Simulation summary

BeCu2BrCl3 (Cm), biaxially strained by -2.4% in the (010) plane, cell otherwise fixed
functional: GFN1-xTB (tight binding)
remark: without LO-TO splitting
highest optical phonon frequency at Γ: 575 1/cm